hydroxylated wurtzite ZnO(0001), with 5.6 bridging OH per nm², surface Zn atom (bonded to 5 O; 1.1 Å below the adsorbate-free surface's top heavy atom; one of 2 alike) beside intact adsorbed SiMe3(NMe2), coverage 0.92 per nm² by r²SCAN ΔSCF on r²SCAN+rVV10 geometries (remark: its lab check passed, but had no case like this; the slab has an unscreened polarization field; a bond of the surface opens) -> final-state (screening) part of the Zn 2p3/2 shift (relative to the substrate's own line) 0.44 eV